DFT results

r²SCAN run on HfNi4P2 (space group P42/mnm) finished: centroid of the Hf-projected phonon DOS = 108 1/cm, centroid of the Ni-projected phonon DOS = 202 1/cm, centroid of the P-projected phonon DOS = 332 1/cm
r²SCAN run on orthorhombic Sr4(CN2)N2 (space group Pnma, #62) finished: centroid of the Sr-projected phonon DOS = 131 1/cm, centroid of the C-projected phonon DOS = 834 1/cm, centroid of the N-projected phonon DOS = 411 1/cm
r²SCAN run on orthorhombic Ca2VO4Cl (space group Pbcm, #57) finished: centroid of the Ca-projected phonon DOS = 192 1/cm, centroid of the V-projected phonon DOS = 431 1/cm, centroid of the O-projected phonon DOS = 429 1/cm, centroid of the Cl-projected phonon DOS = 149 1/cm
r²SCAN run on Cr4SiSe8 (space group F-43m) finished: average phonon frequency ⟨ω⟩ = 186 1/cm, ΘD from the first moment of the phonon DOS = 358 K, maximum phonon gap = 49 1/cm, phonon zero-point energy EZP = 34.7 meV atom⁻¹, gravimetric heat capacity at constant volume (298 K) = 0.346 J/(g K)
r2SCAN+rVV10 run on cubic Sr2AuSb (space group Fm-3m, #225) finished: centroid of the Sr-projected phonon DOS = 101 1/cm, centroid of the Au-projected phonon DOS = 36 1/cm, centroid of the Sb-projected phonon DOS = 94 1/cm
r2SCAN+rVV10 run on tetragonal CuAuAl2Te4 (space group I-4, #82) finished: centroid of the Cu-projected phonon DOS = 122 1/cm, centroid of the Au-projected phonon DOS = 56 1/cm, centroid of the Al-projected phonon DOS = 279 1/cm, centroid of the Te-projected phonon DOS = 117 1/cm
r2SCAN+rVV10 run on orthorhombic Ba2InGaS5 (space group Cmc2_1, #36) finished: centroid of the Ba-projected phonon DOS = 91 1/cm, centroid of the In-projected phonon DOS = 112 1/cm, centroid of the Ga-projected phonon DOS = 172 1/cm, centroid of the S-projected phonon DOS = 221 1/cm
r2SCAN+U run on AuCr3O8 (space group C2/m) finished: centroid of the Au-projected phonon DOS = 82 1/cm, centroid of the Cr-projected phonon DOS = 394 1/cm, centroid of the O-projected phonon DOS = 447 1/cm